Calculated properties

Crystal & Theory & Remark & 0 K thermochemical threshold energy [eV] \\
\hline
gas-phase dissociative ionization e⁻ + Mg(SiMe3)Cl → Mg(SiMe3)⁺ + Cl + 2 e⁻ & CCSD(T)//ωB97X-D3(BJ) & not checked against measurements & 10.69 \\